formula & case & functional & remark & segregation energy at the most stable site, relative to a substitutional site in bulk Ru (negative = favorable segregation) [eV] \\
\hline
Ni solute at the (10$\bar{1}$1)[1$\bar{2}$10] symmetrical tilt grain boundary in hcp Ru & one solute atom per 0.66 nm² & RPBE & the same calculation in r2SCAN missed its lab check & -0.42 \\